DFT results

Kwant, on bands from HSE06 with spin-orbit coupling gives calcium orthostannate (Ca₂SnO₄) (Pbam) (remark: or less) a tunnelling current at a reverse bias of 0.3 V of -6 log₁₀ of A/cm². Kwant, on bands from HSE06 with spin-orbit coupling predicts that Mg₂VN₃ (Cmc2₁) (remark: or less, for an indirect gap, without phonons) has a tunnelling current at a reverse bias of 0.3 V of -6 log₁₀ of A/cm². Kwant, on bands from HSE06 with spin-orbit coupling gives SnS2 (I-42d) a tunnelling current at a reverse bias of 0.3 V of -5.4 log₁₀ of A/cm². Kwant, on bands from HSE06 with spin-orbit coupling predicts that Na₄Ba₃P₄ (Immm) (remark: for an indirect gap, without phonons) has a tunnelling current at a reverse bias of 0.3 V of -0.7 log₁₀ of A/cm². Kwant, on bands from r2SCAN with spin-orbit coupling predicts that Mg₂PtO₄ (Imma) (plane: (1 0 0), donors: 5, acceptors: 5, bias: 0.3) has a tunnelling current at a reverse bias of 0.3 V of -3 log₁₀ of A/cm².